PET-OMAD-S (machine-learned potential) predicts that PtPdTe2 in R3m has an incompressibility of 73 GPa.
PET-OMat-S (machine-learned potential) gives Sc2InAlN4 in R-3m an incompressibility of 195 GPa.
PET-OMat-S (machine-learned potential) predicts that WZrN2 in P-6 has an incompressibility of 273 GPa.
PBE gives Ta6CN2 in P312 an incompressibility of 280 GPa.